Simulation summary

## B₄C₂LaTh in R3̄m, rhombohedral
r2SCAN meta-GGA results
atomic volume: 12.7 Å³ per atom